crystal; system; functional; remark; impurity segregation energy at its preferred segregation site, relative to its preferred site in bulk ruthenium (negative if bound) [eV]
P at the (10-13)[1-210] symmetric tilt grain boundary in hcp Ru; 1.5 solute atoms per nm²; GGA-PBEsol; the same calculation in r2SCAN missed its lab check; -1.08